Calculated properties

formula; system; functional; remark; shortest S_ads–Hf_surf bond distance [Å]; largest adsorption-induced change in S-C bond length [Å]
thiophene adsorbed on fluorinated monoclinic HfO2(-111), with 18.3 F per nm²; not dissociated, surface concentration 0.76E14 cm-2; r2SCAN+rVV10; "the surface is metastable, as it has a lower form; a bond of the surface opens"; 3.35; 0.015